DFT results

- InGaZnO4 (amorphous, quench rate = 270 K/ps), O atom (bonded to 1 In, 1 Ga and 1 Zn; 2.11 Å from the defect) at interstitial H (charge +1; as a hydroxyl; nearest metals Ga at 2.4 Å, Zn at 2.4 Å, Zn at 2.6 Å, Zn at 2.9 Å and Zn at 3.2 Å): DFT (r2SCAN) (remark: not checked against measurements; a learned potential made the glass; without the cell's charged background, about 0.2 eV higher per unit of positive charge; with the core hole its sign may differ) initial-state chemical shift of the O 1s binding energy from its mean in the defect-free film -0.24 eV, initial-state ΔBE(O 1s) vs. the same atom without the defect 0.16 eV